CH₂OH on (010)-oriented ScSi with a mixed Sc/Si terminating layer (crystal axes chosen so that c < a < b) was studied in optB88-vdW//rev-vdW-DF2 (remark: the same calculation in rev-vdW-DF2 missed its lab check), where its energy of formation from CH₄(g), H₂O(g) and H₂(g) equals 0.45 eV.
Within rev-vdW-DF2, the reaction Ru(Cp)* → Ru* + (Cp)* on Ru/Si-terminated CsCl-type RuSi(110) (remark: this method missed its lab check) is found to have a reaction barrier measured from the adsorbed reactant of 1.92 eV.
Within harmonic transition-state theory on r2SCAN+rVV10//rev-vdW-DF2, NH₂* ⟶ NH* + H* at the Al-terminated (110) facet of γ-phase TiAl (remark: the same calculation in rev-vdW-DF2 missed its lab check on barriers; the slab's lower magnetic state isn't used) is found to have a log10 k_fwd (s⁻¹) at 200 °C of 4.2, a log10 k_fwd (s⁻¹) at 300 °C of 5.8, a log10 k_fwd (s⁻¹) at 400 °C of 6.9 and a common logarithm of the rate constant of the back reaction in s⁻¹ per site, at 300 °C and unit coverages of -1.2.
the aqueous cleavage of the Si-O bond of Si(OH)-O at a corner of the prism Si6O9, on the edge between its two triangles, whose other corners bear H (a cluster model of SiO2) by water (helped by H3PO4) (extra explicit waters: 3, etchant: 1 M, mechanism: associative) was studied in LC-ωPBE-D3(BJ)/SMD//B3LYP-D4 (remark: this method missed its lab check), where its ΔG of the reactant complex vs. separated reactants (25 °C) equals 16.3 kJ mol⁻¹, its relative Gibbs energy of TS1 (Si-O formation, 25 °C, separated reactants taken as zero) equals 61.6 kJ mol⁻¹, its relative Gibbs energy of intermediate 1 (adduct, 25 °C, separated reactants = 0) equals 44.5 kJ mol⁻¹, its ΔG(TS2, 2 H transfers) vs. separated reactants at 25 °C equals 64.3 kJ mol⁻¹, its second-intermediate free energy referenced to the free reactants (adduct, 25 °C) equals 65.4 kJ mol⁻¹ and its TS3 free energy relative to infinitely separated reactants (Si–O scission with 3 H transfers, T = 25 °C) equals 97.2 kJ mol⁻¹.
The reaction Hf(NMe2)4 → HfC8H24N4(H)* (in which the surface's O-H bond parts, with what it took from the surface in brackets; Hf(NMe2)4 = tetrakis(dimethylamido)hafnium) at a full inhibitor layer of benzenethiol (bound by PhSH + OH* → C6H5S* + H2O; 4.2 per nm²), less one molecule per cell, on a-HfO₂ (6.7 OH/nm²) (lateral cell area: 1.19 nm²) was studied in r2SCAN+rVV10 (remark: an unconfirmed saddle; one patch of a glass that a learned potential made), where its TS bond length of the reacting N–H pair equals 1.62 angstrom and its TS bond length of the reacting O–H pair equals 1.09 angstrom.
Methoxo(methyl)bis(methylcyclopentadienyl)hafnium adsorbed on a full inhibitor layer of bis(dimethylamino)dimethylsilane (bound by SiMe2(NMe2)2 + H* → SiC4H12N* + C2H7N; 2.1 per nm²) on amorphous SiO2 with 4.1 OH per nm² (1.45 nm² cell, gas at 10 Pa) was studied in transition-state theory on rev-vdW-DF2//r2SCAN+rVV10 (remark: not checked against measurements; one patch of a glass that a learned potential made; the slab has a lower form; with estimated vibrations), where its log10 of the equilibrium fractional coverage by the intact molecule at 250 °C, ignoring reactions equals -7.3.
HCl-induced splitting of In(OH)₂(H₂O)-NHIn(OH)₂(H₂O) (InN model cluster) at its In–N bond under aqueous conditions (reactants plus 3 explicit H2O, preformed etchant complex conc. 1 M, incoming group attaches to the metal first) was studied in ωB97M-V/SMD//B3LYP-D4 (remark: this method missed its lab check; includes the metal's uptake of water; the metal may hold too few waters; forms with a further bridge, which can be much lower, were left out), where its ΔG of the reactant complex vs. separated reactants (25 °C) equals -83.9 kJ mol⁻¹, its G_rel of the intermediate after coordination of a new non-water ligand to the metal and before bond cleavage (25 °C, reference: separated reactants) equals -101.3 kJ mol⁻¹, its Gibbs energy at 25 °C of the second transition state, where the indium–nitrogen bond breaks, referenced to infinitely separated reactants equals -41.8 kJ mol⁻¹ and its product-complex free energy at 25 °C, referenced to the free reactants equals -93.9 kJ mol⁻¹.
Hydrogen on the nitrogen site at the undissociated basal-plane screw dislocation in gallium nitride (GaN) (space group P6₃mc) (Burgers vector 1/3⟨11-20⟩, line along ⟨11-20⟩, core structure: shuffle set, in the middle of a six-membered ring, one defect per 12.7 Å of line) was studied in HSE06 on r2SCAN geometries (remark: the same calculation in r2SCAN missed its lab check in Si), where its dislocation binding energy of the defect with charge +2, positive if attractive equals 1.77 eV and its dislocation binding energy of the defect with charge 0, positive if attractive equals 2.78 eV.
Within HSE06 (relaxed in HSE06), O interstitial in 2:3:1 (In:Ga:Zn) amorphous In-Ga-Zn oxide (peroxide site, bond lengths at q = 0: O–In 2.10 and 2.13 Å on one end, O–Ga 1.91 Å and O–In 2.33 Å on the other, E_F = E_C, μ_O = ½E(O₂)) (remark: a learned potential made the glass; not checked against measurements, and a related check on crystals missed; one site in one model; a lower form of another sort isn't counted) is found to have a formation energy in charge state -1 of 0.45 eV.
Within r2SCAN+rVV10, a C atom (bonded to H and 2 C, and to Ru of the surface) of intact adsorbed Pt(MeCp)Me3 on (2×2)-O/Ru(0001) (0.25 ML, hcp hollow) (θ = 0.99 nm⁻²) (remark: partly dissociated, with a bond stretched by over 18%) is found to have a length of the C–H bond of 1.10 angstrom, a shortest C–C bond length of 1.46 angstrom, a C-C bond length (max) of 1.47 angstrom, a length of the C-Ru bond to the substrate of 2.21 angstrom and a height along the surface normal, measured from the adsorbate-free slab's topmost heavy atom of 1.0 angstrom.
Within DFT-HSE06, a substitutional Al impurity at the La site (Al_La) in hexagonal La₂O₃ (space group P3̄m1) (charge -1, spin 1/2, about Cs symmetry, nucleus: La with 7 O at 2.41 to 2.94 Å, with the most spin, mean of 2 alike) (remark: the cell is far too small for this state) is found to have a spin density integrated over the atom's Voronoi cell of 0.113 electrons, a N_s↑ − N_s↓ in the atom's PAW sphere of 0.001 electrons, an atomic p spin population ρ_p (PAW sphere) of 0.005 electrons, a N_d↑ − N_d↓ in the atom's PAW sphere of 0.043 electrons and a f-projected spin magnetization within the atom's PAW sphere of 0.010 electrons.
the cleavage of the Si–N bond in the silicon nitride model cluster Si(NH₂)₃-NHSiH₃ by aqueous HF₂⁻ in the presence of NH₄⁺ (extra explicit H2O: 3, etchant: 1 mol/L, preassociated, mechanism: associative) was studied in r2SCAN-D4/SMD//B3LYP-D4 (remark: this method missed its lab check), where its ΔG of the reactant complex vs. separated reactants (25 °C) equals -0.3 kJ mol⁻¹, its relative Gibbs energy of TS1 (Si-F formation, 25 °C, separated reactants taken as zero) equals 10.3 kJ mol⁻¹, its relative Gibbs energy of intermediate 1 (adduct, 25 °C, separated reactants = 0) equals -42.5 kJ mol⁻¹, its second-intermediate free energy referenced to the free reactants (adduct, 25 °C) equals -14.6 kJ mol⁻¹, its Gibbs free energy of TS3 (H transfer) relative to the separated reactants at 25 °C equals -4.0 kJ mol⁻¹ and its free energy of adduct intermediate IM3 with respect to the isolated reactants at 25 °C equals -1.6 kJ mol⁻¹.
The reaction TiBr4 → TiBr3* + Br* (opening one of the surface's Si-Si bonds) on Si(100)-(2×1), with one H on each dimer atom (1.18 nm² cell, gas at 10 Pa) was studied in transition-state theory on rev-vdW-DF2//r2SCAN+rVV10 (remark: this method missed its lab check on sticking probabilities; the product can fall back, so it assumes a further step that takes 1 s; with estimated vibrations), where its common logarithm of the net per-site reaction rate in s⁻¹ at 150 °C, competition from other reactions ignored equals -20.0, its common logarithm of the net per-site reaction rate in s⁻¹ at 250 °C, competition from other reactions ignored equals -18.8, its common logarithm of the net per-site reaction rate in s⁻¹ at 350 °C, competition from other reactions ignored equals -18.0 and its common logarithm of the net per-site reaction rate in s⁻¹ at 450 °C, competition from other reactions ignored equals -17.4.
Within LAK on r2SCAN geometries, a Zn atom (bonded to 3 O; to 4 O without the defect; 1.56 Å from the defect) at an O vacancy (charge 0; the missing O was bonded to 3 In and 1 Zn; nearest metals Zn at 1.6 Å, In at 1.6 Å, In at 2.3 Å, In at 2.5 Å and Ga at 3.6 Å) in amorphous InGaZnO4 (remark: such values missed their lab check; a learned potential made the glass) is found to have a ⁶⁷Zn NQCC (C_Q) of -17.4 MHz.
Within transition-state theory on r2SCAN+rVV10, the reaction GaCl3 → GaCl2* + Cl* at a full inhibitor layer of (dimethylamino)trimethylsilane (bound by SiMe3(NMe2) → SiC5H14N* + ½ H2; 2.0 per nm²) on clean (110) facet of Mo (in-plane cell area 1.54 nm², pressure of the gas 10 Pa) (remark: not checked against measurements; a lower path may exist; from a constrained structure, not a true saddle; the inhibitors move aside, over an unknown barrier; the top may be a constrained point on the way into the layer; with estimated vibrations) is found to have a log10 of the prefactor of the reaction from the adsorbed state in s⁻¹ at 250 °C of 13.5 and a base-10 logarithm of the unimolecular rate constant from the adsorbed state in s⁻¹ at 250 °C of -5.4.
Al:Hf₀.₅Zr₀.₅O₂ in the antipolar Pbca phase, 6.25 cation% Al, with compensating V_O on 1.56% of O sites (epitaxial constraint: polar phase (111), biaxial strain +3%, orientation of lowest energy for this phase, 1 SQS, Hf₁₅Zr₁₅Al₂O₆₃) was studied in r2SCAN+rVV10, where its average volume per cation equals 34.06 Å^3 and its (σ_xx + σ_yy)/2 with z along the plane normal, tensile positive equals 9.7 GPa.
Within PBEsol ΔSCF on HSE06 geometries, a C atom (bonded to 1 C at 1.47 Å and 3 Si at 1.83 to 1.92 Å; bonded to the added C; 3.4 Å into the 4H-SiC from the interface at the C face (000-1) of 4H-SiC) at interstitial C (charge -1; spin moment 1 μB; 2.2 Å into the 4H-SiC from the interface at the C face (000-1) of 4H-SiC) in a stack of SiO2 on the polar faces of 4H-SiC (remark: atoms' shifts narrowly missed their lab check; one small model of the interface; the mean of any spin-split line) is found to have a XPS binding-energy shift of C 1s from the same atom's defect-free value of -0.34 eV.
Within ωB97M-V/C-PCM//B3LYP-D4, the aqueous cleavage of the Si-N bond of Si(CH3)(NH2)2-NHSiH3 (a cluster model of SiCN) by HF with H3O⁺ (3 further explicit waters, etchant at 1 mol/L, its parts already together, associative path) (remark: this method missed its lab check; no saddle was found, so a constrained structure stands in for it) is found to have a ΔG(isolated reactants → Si–N cleavage TS4) at 25 °C of -74.7 kJ mol⁻¹.
gaseous RuI(CO) (name: carbonyliodoruthenium) was studied in ωB97X-D3(BJ) (remark: a ground state's spin is unsure), where its zero-point energy equals 0.222 eV.
The reaction Mo(PhEt)2 → C16H19Mo* + H* (by C-H scission; Mo(PhEt)2 = bis(ethylbenzene)molybdenum) at a full inhibitor layer of trimethoxy(propyl)silane (bound by Si(nPr)(OMe)3 → SiC5H13O2* + CH2O* + ½ H2; 2.0 per nm²), less one molecule per cell, on clean (110) facet of W (in-plane cell area 1.48 nm², pressure of the gas 10 Pa) was studied in transition-state theory on optB88-vdW//r2SCAN+rVV10 (remark: not checked against measurements; from a constrained structure, not a true saddle; the reference layer relaxed to a lower form; with estimated vibrations), where its common logarithm of the net per-site reaction rate in s⁻¹ at 150 °C, competition from other reactions ignored equals 4.2, its common logarithm of the net per-site reaction rate in s⁻¹ at 250 °C, competition from other reactions ignored equals 4.1 and its common logarithm of the net per-site reaction rate in s⁻¹ at 350 °C, competition from other reactions ignored equals 4.1.
LaAg₃Al₂ intermetallic (space group P6/mmm) (r²SCAN geometry) was studied in LAK + Boltzmann transport with a constant mean free path (remark: not checked against measurements), where its three-axis average of the transverse orbital MR at a field-mean free path product of 100 T nm equals 2.1 %, its three-axis average of the transverse orbital MR at a field-mean free path product of 1000 T nm equals 53 %, its ordinary (orbital) longitudinal magnetoresistance averaged over three axes at a field–mean-free-path product of 100 T nm equals 1.0 % and its ordinary (orbital) longitudinal magnetoresistance averaged over three axes at a field–mean-free-path product of 1000 T nm equals 19 %.
Fe on W's site beside a vacancy of S in free-standing monolayer 2H-WS2 was studied in r2SCAN+rVV10, where its equilibrium charge state at midgap equals 0.00 e.
Within DFT-HSE06, the H–H complex (Hᵢ–Hᵢ) in beta-Si₃N₄ (lowest-energy configuration for each charge state) (remark: the pair may not be bound; not checked against measurements) is found to have a ΔE^f (q = +2, E_F = E_v, hydrostatic, ΔV/V_0 = -1.5%) of 111 meV, a ΔE^f (q = +2, E_F = E_v, hydrostatic, ΔV/V_0 = +1.5%) of -113 meV, a formation enthalpy change of the defect in charge state +2 with -2% equibiaxial strain in the (001) plane, Fermi energy at the valence-band edge of 303 meV, a formation enthalpy change of the defect in charge state +2 with +2% equibiaxial strain in the (001) plane, Fermi energy at the valence-band edge of -356 meV, a strain-induced shift in formation energy for the lowest-energy defect orientation, uniaxial stress along [100], -1% strain, q = +2, E_F = E_VBM of 50 meV and a strain-induced shift in formation energy for the lowest-energy defect orientation, uniaxial stress along [100], +1% strain, q = +2, E_F = E_VBM of -47 meV.
the adsorbate reaction H₂* + Cl* ⟶ HCl* + H* on the (111) surface of iridium was studied in optB88-vdW//rev-vdW-DF2 (remark: the same calculation in rev-vdW-DF2 missed its lab check; only an estimate, as no saddle converged), where its activation energy E_a (reference: reactants adsorbed separately) equals 0.26 eV.
Within PBE0-D3(BJ)//ωB97X-D3(BJ), the gas-phase dissociation hmds → (CH3)2SiNSi(CH3)3 + CH3 (parent molecule: bis(trimethylsilyl)aminyl radical) (remark: not checked against measurements) is found to have a BDE at 0 K of 1.68 eV.
Within ωB97M-V/SMD//B3LYP-D4, HF₂⁻-mediated Si–Si scission of SiH₂(OH)-Si(SiH₃)₂GeH₃ (a cluster representing SiGe) in aqueous medium (extra explicit waters: 3, etchant: 1 M, mechanism: associative) (remark: this method missed its lab check) is found to have a ΔG of the reactant complex vs. separated reactants (25 °C) of 20.9 kJ mol⁻¹, a relative Gibbs energy of intermediate 1 (adduct, 25 °C, separated reactants = 0) of 60.1 kJ mol⁻¹, a Gibbs energy of the second transition state relative to the separated reactants (Si-F forms, Si-O breaks and H transfer, 25 °C) of 73.3 kJ/mol, a second-intermediate free energy referenced to the free reactants (adduct, 25 °C) of 16.6 kJ mol⁻¹, a Gibbs energy of the third transition state relative to the separated reactants (Si-Si breaks and H transfer, 25 °C) of 49.9 kJ/mol and a Gibbs free energy of intermediate 3 (bond cleaved, new group on the central atom) relative to the separated reactants at 25 °C of 17.2 kJ mol⁻¹.
Within transition-state theory on ωB97M(2)//PBE0-D3(BJ) with Lindemann falloff, the gas-phase reaction Rh(EtCp)(chd) → Rh(cyclo[CH2CHCHCHCHCH]) + EtCpH (EtCpH: 1-ethylcyclopentadiene, chd: 1,3-cyclohexadiene) (remark: the same calculation in ωB97M-V missed its lab check on main-group rates; the saddle lies below the separated products; a ground state's spin is unsure) is found to have a log10 k(T, p) in s⁻¹ for T = 300 °C, p = 100 Pa, bath gas N₂ of -15.1.
Within r2SCAN on r2SCAN+rVV10 geometries, a surface Si atom (bonded to 4 Ni and Si, and to Cl of the adsorbate; 0.1 Å above the adsorbate-free surface's top heavy atom) beside reacted BCl3 (split into BCl2 (on Ni and Si) and Cl (on Si)) on clean NiSi(010) surface (indexed in Pnma with b as the shortest axis) (θ = 0.89 nm⁻²) (remark: the thin slab distorts; the surface is metastable, as it has a lower form; other products may be lower) is found to have a net Bader charge of the silicon atom in the ground state of 0.96 e and a final-state Bader charge of Si, including the core-hole charge of 0.17 e.
An Al atom (bonded to O and 2 C, and to Co of the surface) of intact adsorbed AlMe2(OiPr) on pristine CoSi₂(111) terminated by a complete Si–Co–Si triple layer (θ = 0.91 nm⁻²) was studied in RPBE ΔSCF on r2SCAN+rVV10 geometries (remark: its lab check passed, but had no case like this; its calibration, in a metal, may not carry over; at best metastable, as a reacted form is lower), where its Fermi-referenced Al 2p3/2 XPS binding energy calibrated to a single measured peak equals 72.55 eV.
Within ωB97X-D3(BJ), the transition state of the gas-phase reaction RuO4 + SiH3OH → RuO3(OSiH3)(OH) (singlet path; second reactant: a molecular model of a lone silanol, in its smallest model; surface modeled: silica) is found to have a r_H–O (breaking bond) of 1.32 angstrom, a Mayer bond order of the breaking H–O bond of 0.31, a distance between the Ru and O atoms of the bond being made of 2.18 angstrom, a MBO of the forming Ru–O bond of 0.54, a distance between the H and O atoms of the bond being made of 1.12 angstrom and a MBO of the forming H–O bond of 0.62.
Within optB88-vdW//r2SCAN+rVV10, HfCl4 adsorbed on a-Si₂N₂O surface with 1.7 NH₂ nm⁻², 3.4 OH nm⁻² and 3.4 NH nm⁻² (lateral cell area: 1.18 nm²) (remark: not checked against measurements; includes a surface proton's move; one patch of a glass that a learned potential made; the slab has a lower form) is found to have an adsorption energy for molecular (undissociated) adsorption, negative if favorable of -1.88 eV.
Within PBEsol on rescaled r2SCAN geometries, a free-standing 0.64 nm thick (001) film of TiSi2 (space group Fddd) (with a the shortest axis and c the longest, 3 atomic layers, 300 K, current along [1-10]) (remark: not checked against measurements) is found to have a ballistic-limit G/W (chemical potential shift Δμ = -0.2 eV) of 4.49 G₀/nm, a ballistic-limit G/W (chemical potential shift Δμ = -0.1 eV) of 4.54 G₀/nm, a ballistic-limit G/W (chemical potential shift Δμ = +0.1 eV) of 4.89 G₀/nm and a ballistic-limit G/W (chemical potential shift Δμ = +0.2 eV) of 5.28 G₀/nm.